crystal & case & functional & remark & lower limit of log10 of the uptake rate on oxidised W over that on HfO$_{2}$ at 250 °C & lower limit of log10 of the uptake rate on oxidised W over that on HfO$_{2}$ at 400 °C & lower limit of log10 of the uptake rate on oxidised W over that on HfO$_{2}$ at 550 °C & upper limit of log10 of the uptake rate on oxidized W over that on HfO$_{2}$ at 250 °C & upper limit of log10 of the uptake rate on oxidized W over that on HfO$_{2}$ at 400 °C & upper limit of log10 of the uptake rate on oxidized W over that on HfO$_{2}$ at 550 °C \\
\hline
amorphous WO$_{3}$ surface (4.1 OH nm⁻²) representing the native oxide on W compared with the amorphous HfO$_{2}$ surface (6.7 OH nm⁻²) & initial uptake of MoO2Cl2 with no inhibitor, precursor partial pressure 10 Pa & transition-state theory on optB88-vdW//r²SCAN+rVV10 (no better than guessing on published processes) & r2SCAN+rVV10 missed its lab check on sticking probabilities; first steps on ideal surfaces, not a film's selectivity; one patch of a glass that a learned potential made; the limits are for a further step that takes 1 s or no time; this approach missed its lab check on selectivity; uptake on oxidised W may be too low & -2.4 & -2.9 & -3.1 & -0.6 & -1.4 & -1.9 \\